Calculated properties

Neutral Mo on the Ni site (Mo_{Ni}) in NiMoF6 [No. 148] (pure-element reservoirs, 32-atom supercell) was studied in r2SCAN meta-GGA, where its E_form equals -0.24 eV.

Within SevenNet-l3i5 (machine-learned potential), a neutral B interstitial (B_{i}) in ScV2B6 [No. 191] (pure-element reservoirs, 27-atom supercell) is found to have an E_form of 2.02 eV.

Within GGA-PBEsol, a neutral missing Ag atom (V_{Ag}) in Y3Pd3Ag2 [No. 193] (pure-element reservoirs, 32-atom supercell) is found to have an E_form of 1.41 eV.

A neutral missing Te atom (V_{Te}) (site 3 of 3) in Hg3Zn2Se2Te3 [No. 8] (pure-element reservoirs, 30-atom supercell) was studied in MACE-MPA-0 (machine-learned potential), where its E_form equals 1.30 eV.

Within HSE06 hybrid DFT, a neutral Ir vacancy (8-fold site) in RuIr2NiAl4 [P4mm] (32-atom cell, from the pure elements) (remark: doubtful: it includes the strain energy of another functional's geometry) is found to have an E_form of 2.62 eV.

Within rev-vdW-DF2, neutral interstitial N (N_{i}) in K2HfTaO6 [No. 225] (pure-element reservoirs, 40-atom supercell) (remark: doubtful: it includes the strain energy of another functional's geometry) is found to have an E_form of 1.59 eV.

A neutral missing As atom (V_{As}) (site 3 of 4) in InAl5P2As4 [No. 1] (pure-element reservoirs, 24-atom supercell) was studied in r2SCAN meta-GGA, where its E_form equals 3.93 eV.

A neutral missing La atom (V_{La}) in LaPd2O4 [No. 88] (pure-element reservoirs, 28-atom supercell) was studied in TM (remark: doubtful: it includes the strain energy of another functional's geometry), where its E_form equals 11.98 eV.

A neutral Ti vacancy (site 1 of 2) in HfZrTi2Si8 [Pmm2] (48-atom cell, from the pure elements) was studied in PET-OMat-S (machine-learned potential), where its E_form equals 3.03 eV.

Neutral Hg on the Cd site (Hg_{Cd}) in CdHg4As2I4 [No. 4] (pure-element reservoirs, 44-atom supercell) was studied in r2SCAN meta-GGA, where its E_form equals 1.08 eV.

A neutral missing Na atom (V_{Na}) (site 1 of 2) in Na2SrSnI6 [No. 146] (pure-element reservoirs, 40-atom supercell) was studied in GGA-PBEsol, where its E_form equals 3.14 eV.

A neutral missing Cu atom (V_{Cu}) in Cs5CuO2Te [No. 123] (pure-element reservoirs, 36-atom supercell) was studied in r2SCAN meta-GGA, where its E_form equals 2.46 eV.

Within r²SCAN+rVV10, a neutral O interstitial (O_{i}) in Na4TiO4 (sodium orthotitanate) [No. 2] (pure-element reservoirs, 36-atom supercell) (remark: doubtful: it includes the strain energy of another functional's geometry) is found to have an E_form of 0.09 eV.

Neutral Ag on the Zr site (Ag_{Zr}) (site 2 of 5) in Zr12AgAl3 [No. 123] (pure-element reservoirs, 32-atom supercell) was studied in PET-OMat-S (machine-learned potential), where its E_form equals 0.38 eV.

Within DFT-LDA, a neutral Cs vacancy in Cs2PbCl2At2 [I4/mmm] (35-atom cell, from the pure elements) (remark: doubtful: it includes the strain energy of another functional's geometry) is found to have an E_form of 4.25 eV.

Within r2SCAN meta-GGA, neutral Bi on the Pt site (Bi_{Pt}) (next to 4 Bi and 8 Pt) in MgPt6Bi [No. 123] (pure-element reservoirs, 32-atom supercell) is found to have an E_form of 2.94 eV.